Computed values

[DFT-r2SCAN] interstitial fluorine in amorphous InGaZnO4 quenched at 270 K/ps, charge -1, as a fluoride ion, with F bonded to In at 2.09 Å, Zn at 2.14 Å, In at 2.35 Å (remark: a learned potential made the glass): highest defect-mode frequency in the harmonic, fixed-host approximation = 434 1/cm, q_Bader of that F = -0.80 e
[harmonic transition-state theory on rev-vdW-DF2] N2H4* → NH2NH* + H* on ethylbenzene-precovered Ru(0001) (1.3 molecules/nm²), 1.59 nm² cell, PhEt: ethylbenzene (remark: this method missed its lab check on clean surfaces' barriers): log10(kf/s⁻¹) at 200 °C = 6.5, log10(kf/s⁻¹) at 300 °C = 7.7, log10(kf/s⁻¹) at 400 °C = 8.6, log₁₀(k_−1/s⁻¹), reverse step, per site with θ = 1 for each reacting adsorbate, T = 300 °C = 0.2
[r²SCAN+rVV10] short-circuited metal-insulator-metal stack (metal: Pt(111), insulator: wurtzite Al0.67Sc0.33N(0001)), 8 cation planes thick, ordered alloy with zigzag chains of the rarer cation, fcc Pt strained to fit the film, abrupt single-domain model, with 1/3 N removed for each outermost cation at its top interface, polarized toward the top interface (remark: not checked against measurements): out-of-plane internal field E_int in the film (positive if parallel to the polarization) = -7.4 MV/cm
[harmonic transition-state theory on RPBE//rev-vdW-DF2] reaction cyclo[C(CH2CH3)CH2CH2CHCH]* → EtCpH* + H* on Si-terminated CoSi2(111), EtCpH: 1-ethylcyclopentadiene: log10(kf/s⁻¹) at 200 °C = 3.0, log10(kf/s⁻¹) at 300 °C = 4.8, log10(kf/s⁻¹) at 400 °C = 6.0, log₁₀(k_−1/s⁻¹), reverse step, per site with θ = 1 for each reacting adsorbate, T = 300 °C = 10.4
[r²SCAN+rVV10] Si(100)-(2×1):H with one H on each dimer atom, etch step H2O2(g) → H2O (near the surface, with no covalent bond to it) + O (on its neighbour Si and a further Si), with the surface's Si-Si parted (the first reaction of H2O2 near the Ge-Si back bond of (*Si)2(*SiH)GeH; Ge in place of the reacting Si atom), in-plane supercell area: 1.18 nm2 (remark: not checked against measurements): binding energy of the reactant on the surface before reaction (negative if bound) = -0.29 eV, reaction energy relative to the separated reactants = -4.96 eV
[dielectric-dependent r²SCAN hybrid on r²SCAN geometries] SiC (P6_3mc, hexagonal), interstitial H at the C core of the Frank partial of vacancy type, 4H polytype, b = 1/4[0001], line direction ⟨11-20⟩, fault plane (0001), lowest-energy core found, one defect every 12.3 Å along the line (remark: the same calculation in r2SCAN missed its lab check in Si): segregation energy from the bulk (charge state +1) to the dislocation core (charge state 0), Fermi level at mid-gap, sign chosen so that positive means attraction = 2.41 eV
[transition-state theory on rev-vdW-DF2//r²SCAN+rVV10] clean TiN (100) facet, reaction toluidine → C7H8N* + H* (by N-H scission, with the H going to the surface's N; toluidine = p-toluidine), 10 Pa gas pressure, 1.16 nm² cell (remark: this method missed its lab check on sticking probabilities; the product can fall back, so it assumes a further step that takes 1 s; with estimated vibrations): log10 of the net rate per site in s⁻¹ at 150 °C, ignoring competing reactions = -8.3, log10 of the net rate per site in s⁻¹ at 250 °C, ignoring competing reactions = -9.0, log10 of the net rate per site in s⁻¹ at 350 °C, ignoring competing reactions = -9.8, log10 of the net rate per site in s⁻¹ at 450 °C, ignoring competing reactions = -10.4
[DFT-PBEsol] single tungsten adatom at a close-packed step of Mo(110) (remark: the same calculation in r2SCAN+rVV10 missed its lab check on barriers): activation energy for adatom hopping on the upper terrace = 0.744 eV, Ed for hopping along the lower side of the step edge = 0.733 eV, Ea for step descent by hopping (initial state at the upper step edge) = 1.857 eV, ΔEES for the hopping mechanism, ETS(descent) − ETS(terrace) = 1.526 eV, push-out barrier for step descent, from the upper edge = 0.604 eV, ES barrier for descent by exchange, E_saddle(step) − E_saddle(terrace) = 0.273 eV
[transition-state theory on rev-vdW-DF2//r²SCAN+rVV10] β-Si3N4(0001) with 6.0 OH/nm² and 6.0 NH/nm², reaction O-H* + Ru(EtCp)2 → O-Ru(EtCp)* + EtCpH (Ru(EtCp)2 = bis(ethylcyclopentadienyl)ruthenium) at a full inhibitor layer of bis(dimethylamino)dimethylsilane (bound by SiMe2(NMe2)2 + H* → SiC4H12N* + C2H7N; 2.0 per nm²), less one molecule per cell,, 10 Pa gas pressure, 1.50 nm² cell (remark: not checked against measurements; from a constrained structure, not a true saddle; the slab has a lower form; with estimated vibrations): log10 of the net rate per site in s⁻¹ at 150 °C, ignoring competing reactions = -15.4, log10 of the net rate per site in s⁻¹ at 250 °C, ignoring competing reactions = -11.5, log10 of the net rate per site in s⁻¹ at 350 °C, ignoring competing reactions = -8.8
[DFT-r2SCAN] C-type Sc2O3, diffusion of the B_Sc-V_Sc complex, path: the lowest for long-range travel, charge -3 (remark: a rival form or path lies close; not checked against measurements): migration barrier at a hydrostatic volumetric strain of -1.5% = 2.716 eV, migration barrier at a hydrostatic volumetric strain of +1.5% = 2.743 eV, minimum hopping barrier among orientations at ε_biaxial = -2% in the (001) plane = 2.416 eV, minimum hopping barrier among orientations at ε_biaxial = +2% in the (001) plane = 2.485 eV, migration energy at -1% strain under uniaxial stress along [110], most favorable orientation = 2.690 eV, migration energy at +1% strain under uniaxial stress along [110], most favorable orientation = 2.705 eV
[transition-state theory on optB88-vdW//r²SCAN+rVV10 (no better than guessing on published processes)] amorphous MoO3 with 4.1 OH per nm² (a model of molybdenum's native oxide) versus amorphous HfO2 with 6.7 OH per nm², initial uptake of MoO2Cl2 after the inhibitor 3-hexyne (100 Pa; a layer with a one-molecule gap in each cell wherever it stays), precursor at 10 Pa (remark: r2SCAN+rVV10 missed its lab check on sticking probabilities; first steps on ideal surfaces, not a film's selectivity; one patch of a glass that a learned potential made; this approach missed its lab check on selectivity; uptake on oxidised Mo is rough): log10 of the uptake rate ratio, surface-oxidized Mo versus HfO2, 250 °C = -4.7
[r²SCAN+rVV10] a-SiO2 (4.1 OH/nm²), C atom (in C9H24HfN3; bonded to 2 H, N and C; one of 3 alike) of the adsorbed product of the step O-H* + Hf(NEtMe)4 → O-Hf(NEtMe)3* + HNEtMe, adsorbate coverage of 0.69 per nm² (remark: one small patch, and a learned potential made the glass; the surface is metastable, as it has a lower form; the product may have lower forms): bonded C–H distance = 1.10 Å, bonded C–N distance = 1.46 Å, bonded C–C distance = 1.52 Å, vertical distance above the highest heavy atom of the adsorbate-free surface = 2.4 Å
[r²SCAN-D4//PBE0-D3(BJ)] gas-phase reaction [Y(tBu)3]2 → 2 Y(tBu)3 (remark: not checked against measurements): enthalpy of dissociation at 298 K = 171.8 kJ/mol
[r²SCAN + Landauer transport] O interstitial at the asymmetric Σ75 (3 -4 0)/(2 -11 10) grain boundary in fcc Rh (misorientation 52.2°), site no. 20 of 164 in order of increasing energy from a machine-learning potential, 0.92 solutes per nm² (remark: this method missed its lab check on pure metals' clean boundaries; the solute changed the boundary's structure): solute contribution to the specific grain boundary resistance = 0.006 fΩ m², specific resistance = 0.420 fΩ m², average electron reflection coefficient, incident from the (3 -4 0) grain = 49.7 %, average electron reflection coefficient, incident from the (2 -11 10) grain = 49.2 %, conductance per area from the Landauer formula = 1.178 ×10¹⁵ S/m²
[ωB97X-D3(BJ)] gas-phase protolysis Pt(CH3)3Cp + HCl → Pt(CH3)2CpCl + CH4: ΔS_rxn at 298 K and 1 bar = -23.4 J/(mol K), zero-point vibrational energy contribution to the heat of reaction = 7.7 kJ/mol
[r²SCAN+SOC] Rh3Tl2S2 (R-3m), r2SCAN structure: ρ₀λ product along a (constant mean free path approximation) = 20.4 ×10⁻¹⁶ Ω m², c-axis ρ₀λ figure of merit in the constant-mean-free-path approximation = 17.4 ×10⁻¹⁶ Ω m², ρ×λ figure of merit (constant mean free path, from the isotropic average of the conductivity tensor) = 19.3 ×10⁻¹⁶ Ω m²
[DFT-r2SCAN] an N vacancy near the interface of Si4O5N2 on Si(001), 1.0 Å into the amorphous Si4O5N2 from interface 2, at a site bonded to 3 Si (remark: one site in one model; the defect moves or rebonds away from this site; the same calculation in HSE06 missed its lab check): thermodynamic transition level ε(+1/0) relative to the Si valence band maximum = 0.21 eV
[r²SCAN+rVV10] hydroxylated monoclinic ZrO2(-111), with 4.5 bridging OH per nm², reaction O-H* + MoOF4 → O-MoOF3* + HF, 1.33 nm² cell (remark: this method missed its lab check on barriers; a lower path may exist; includes a rearrangement of the surface): surface reaction barrier starting from the adsorbed state = 0.83 eV
[r²SCAN+rVV10//rev-vdW-DF2] Mo(NH)(ad) → MoN(ad) + H(ad) on β-Mo2N(001) (Mo/N-terminated) (remark: the same calculation in rev-vdW-DF2 missed its lab check; the program warned about an electronic state): activation energy (Ea) relative to the adsorbed reactant state = 1.00 eV
[ωB97X-D3(BJ)] gaseous AlF3(C2H4)⁺, doublet, in loosely held pieces, cation of: (ethylene)trifluoroaluminium: shortest Al–F distance = 1.614 Å, shortest Al–C distance = 3.426 Å
[RPBE at r²SCAN's lattice] zinc-blende Si0.5Ge0.5, H_i-H_i complex, an ordered alloy, charge 0, C2v symmetry, local vibrational mode: the 2nd highest of 4, mainly a rattling of the whole H2 molecule: harmonic vibrational frequency (64-site supercell, single k-point) = 720 1/cm
[DFT-r2SCAN] amorphous In-Ga mixed oxide with a molar In-to-Ga ratio of 3:1, O atom (bonded to 1 In and 2 Ga; 3.22 Å from the defect) at an O vacancy holding one H (charge -1; as H on metal; the missing O was bonded to 3 In and 1 Ga; nearest metals Ga at 1.6 Å, In at 2.3 Å, In at 2.6 Å, In at 3.0 Å and In at 3.6 Å) (remark: not checked against measurements; a learned potential made the glass; it may ionize in a larger cell; metals trap two of the electrons, and in HSE06 such forms are almost never as stable as charge +1; without the cell's charged background, about 0.2 eV higher per unit of positive charge; with the core hole its sign may differ): initial-state chemical shift of the O 1s binding energy from its mean in the defect-free film = 0.13 eV, defect-induced initial-state shift in the O 1s binding energy of the same atom = 0.09 eV
[transition-state theory on r²SCAN+rVV10] amorphous Si2N2O, reaction Si-O + HBr → Si-Br + H-O of one molecule with one Si-O bond, at one 1.63 Å bond picked for a low transition state and for a low product, with the attacked Si bonded to 3 O and 1 N, and the leaving O to 2 Si at an angle of 120° to the bond (remark: not checked against measurements; a learned potential made the glass; rough, as the saddle's unstable mode wasn't resolved; the attacked bond doesn't fully break; no tunnelling or back reaction): pre-exponential factor including the ZPE term at 900 °C (log10 of the value in s⁻¹) = 11.9
[r²SCAN+rVV10 on r²SCAN geometries] one Al interstitial in phosphorus-doped silica glass with one P per eight Si, charge state +1, EF at midgap, averaged over the lowest-energy site of each cell (remark: not checked against measurements; the glass is a bond-switching model): dissolution energy relative to bulk Al = -1.84 eV, solution energy (atomic Al reference) = -5.57 eV